{"compound": "Pt8Ga", "space_group": "I4/mmm", "system": "Ag substituting for Pt (next to 2 Ga and 10 Pt), 1 in 24", "method": "r2SCAN", "density of states within about 0.4 eV of the Fermi level [states/eV per atom]": 0.872}
{"compound": "Rh6BSn4", "space_group": "P63/mmc", "system": "Ga(B) defect, 1 in every 4 substituted", "method": "MS-B86bl", "density of states within about 0.4 eV of the Fermi level [states/eV per atom]": 0.303}